First-principles data

compound & symmetry & method & remark & result \\
\hline
Mo$_2$NiGa & #216 & PET-OMat-S (machine-learned potential) & - & formation enthalpy 0.1 eV atom⁻¹ \\
Pb3Sn3S2Se4 & P-3m1 & r2SCAN & - & a 4.262 Å; length of lattice vector c 20.91 Å; ρ$_{calc}$ 6.854 g/cm3; average nearest-neighbor distance ⟨d$_{NN}$⟩ 3.000 Å \\
1T-HfSe2 & P-3m1 & r2SCAN+D3(BJ) & without LO-TO splitting & ω$_{max}$(Γ) 223 cm⁻¹ \\
CdNiSnSe$_4$ & #82 & HSE06 & not the ground state & net magnetization 0.3 Bohr magnetons per atom \\